First-principles data

At the optB88-vdW//rev-vdW-DF2 level, the reaction H2O2* → 2 OH* on Rh(111) precovered with 3.0 PF3 per nm² (1.01 nm² cell) (remark: the same calculation in rev-vdW-DF2 missed its lab check on clean surfaces' barriers) shows an E_a from the adsorbed reactant of 0.10 eV and a reverse reaction barrier with respect to separately adsorbed products of 2.89 eV.
According to r2SCAN+rVV10//rev-vdW-DF2, the decomposition of surface-bound MoO2I2 to surface-bound MoOI2 and O on Mo(110) with 5.3 coadsorbed I atoms per nm² (lateral cell area: 1.12 nm²) (remark: the same calculation in rev-vdW-DF2 missed its lab check on clean surfaces' barriers; the layer rearranges into a higher form than its reference, and a lower one may exist; the barrier may be too high, as the path starts above the reactants' lowest state) has an E_a from the adsorbed reactant of 1.08 eV.
According to optB88-vdW//rev-vdW-DF2, the SiH2CH3–H bond-breaking step SiH3CH3* → SiH2CH3* + H* on Si-terminated TaSi2(10-12) with 3.9 N(CH3)2 nm⁻² preadsorbed (lateral cell area: 1.53 nm²) (remark: the same calculation in rev-vdW-DF2 missed its lab check on clean surfaces' barriers; an adsorbed state may be short-lived; the surface itself rearranges; the layer rearranges into a higher form than its reference, and a lower one may exist; getting through the layer probably has a higher barrier) has an E_a from the adsorbed reactant of 0.24 eV.
At the optB88-vdW//rev-vdW-DF2 level, CpRu(CO)2Et* → CpRu(CO)2(C2H4)* + H* on Ru(10-15) with 8.9 CO per nm² preadsorbed (lateral cell area: 1.69 nm²) (remark: the same calculation in rev-vdW-DF2 missed its lab check on clean surfaces' barriers) shows an E_a from the adsorbed reactant of 1.20 eV.